DFT results

With HSE06, we obtain for As-site Si in AsMgNi2O6 in R3 (on 1 of 4 sublattice sites) a net spin moment of the cell of 11 μB and a largest spin moment on one atom of 1.715 μB.
Calculations on Cd-site Tl (site 3 of 5) in Cd5S5TeZn in P3m1 (on 1 of 20 sublattice sites) with PBEsol (remark: doubtful: the moment doesn't fit the electron count, so bands are partly filled on this k-mesh) yield a net spin moment of the cell of 0.774 μB and a largest spin moment on one atom of 0.138 μB.
Calculations on a neutral As vacancy in AlAsGa3P3 in Pmm2 (calculated in a cell of 32 atoms) with r2SCAN yield a net spin moment of the cell of 0.979 μB and a largest spin moment on one atom of 0.098 μB.
With r2SCAN+rVV10, we obtain for S-site As (site 2 of 3) in CuS7SiY3 in P63 (on 1 of 14 sublattice sites) a net spin moment of the cell of 1 μB and a largest spin moment on one atom of 0.254 μB.
With r2SCAN, we obtain for As-site Sn in chalcopyrite magnesium silicon arsenide (3.12% Sn substitution) a net spin moment of the cell of 1 μB and a largest spin moment on one atom of 0.200 μB.
Calculations on Nb substituting for Y in M-YTaO4 in C2/c (1 in 4) with PBEsol+SOC yield a net spin moment of the cell of 1.993 μB, a largest spin moment on one atom of 1.479 μB and a largest orbital moment on one atom, in size of 0.079 μB.
With r2SCAN+rVV10, we obtain for Si-site Fe in O8SiSn6 in F-43m (on 1 of 4 sublattice sites) (remark: doubtful) a net spin moment of the cell of 4 μB.
With PBEsol, we obtain for a neutral Cl self-interstitial in barium zinc chloride (BaZnCl4) in Pbcn (calculated in a cell of 24 atoms) a net spin moment of the cell of 1 μB and a largest spin moment on one atom of 0.510 μB.
With HISS, we obtain for Ge-site Al in a sheet of germanium selenide (11.1% Al substitution) (remark: doubtful) a net spin moment of the cell of 1 μB.
Calculations on O-site P in a sheet of HIOPb (25% P substitution) with TASK (remark: doubtful) yield a net spin moment of the cell of 0.167 μB and a largest spin moment on one atom of 0.047 μB.
Calculations on Mg substituting for Pb in β-PbO2 in P42/mnm (25% Mg) with BEEF-vdW yield a net spin moment of the cell of 2 μB and a largest spin moment on one atom of 0.302 μB.
Calculations on a neutral Ga vacancy (site 6 of 6) in InGa6P7 in R3m (42-atom cell) with r2SCAN (remark: doubtful: the moment doesn't fit the electron count, so bands are partly filled on this k-mesh) yield a net spin moment of the cell of 2.111 μB and a largest spin moment on one atom of 0.311 μB.
Calculations on a neutral Al vacancy in copper indium aluminum oxide (CuInAl4O8) in F-43m (calculated in a cell of 28 atoms) with TASK yield a net spin moment of the cell of 3 μB and a largest spin moment on one atom of 0.779 μB.
Calculations on a neutral Zn vacancy (site 2 of 2) in cadmium zinc oxide (CdZnO2) in R3m (calculated in a cell of 32 atoms) with r2SCAN+rVV10 yield a net spin moment of the cell of 2 μB and a largest spin moment on one atom of 0.449 μB.
With LDA, we obtain for In-site Sn (site 1 of 7) in As4In7N2P in Imm2 (7.14% Sn substitution) (remark: doubtful) a net spin moment of the cell of 0.002 μB and a largest spin moment on one atom of 0.000 μB.
With PBEsol+D3(BJ), we obtain for a neutral Ag self-interstitial in rubidium silver oxide (RbAgO2) in Pmmm (calculated in a cell of 32 atoms) (remark: doubtful: the moment doesn't fit the electron count, so bands are partly filled on this k-mesh) a net spin moment of the cell of 0.852 μB and a largest spin moment on one atom of 0.071 μB.
With SCAN+rVV10, we obtain for a neutral K vacancy in KO4S in P-1 (calculated in a cell of 24 atoms) a net spin moment of the cell of 1 μB and a largest spin moment on one atom of 0.385 μB.
Calculations on Cl-site Te in Cl2H12O6Sr in P321 (on 1 of 4 sublattice sites) with PBEsol+SOC (remark: doubtful: the moment doesn't fit the electron count, so bands are partly filled on this k-mesh) yield a net spin moment of the cell of 0.845 μB, a largest spin moment on one atom of 0.356 μB and a largest orbital moment on one atom, in size of 0.034 μB.
Calculations on a neutral Ba vacancy (site 2 of 2) in barium zirconium chromium oxide (Ba3ZrCr2O9) in P-3m1 (calculated in a cell of 30 atoms) with HSE06 yield a net spin moment of the cell of 6 μB and a largest spin moment on one atom of 2.032 μB.
Calculations on Mn substituting for Nb in rock-salt NbC in Fm-3m (1 in 16) with r2SCAN (remark: doubtful) yield a net spin moment of the cell of 2.264 μB.
Calculations on a neutral As vacancy (7-fold site) in barium cadmium arsenide (Ba2Cd2As3) in C2/m (calculated in a cell of 42 atoms) with r2SCAN+D4 (remark: doubtful: the moment doesn't fit the electron count, so bands are partly filled on this k-mesh) yield a net spin moment of the cell of 0.500 μB and a largest spin moment on one atom of 0.026 μB.
With PBEsol, we obtain for a neutral Eu vacancy in RbEuAsS3 in P21/c (24-atom cell) a net spin moment of the cell of 19 μB and a largest spin moment on one atom of 6.530 μB.
With LDA, we obtain for As substituting for Se (site 2 of 7) in GeGa4Se7 in Pc (1 in 28) a net spin moment of the cell of 1 μB and a largest spin moment on one atom of 0.541 μB.
With r2SCAN, we obtain for Bi substituting for S (site 3 of 3) in CdS in R3m (1 in 12) (remark: doubtful: the moment doesn't fit the electron count, so bands are partly filled on this k-mesh) a net spin moment of the cell of 0.778 μB and a largest spin moment on one atom of 0.248 μB.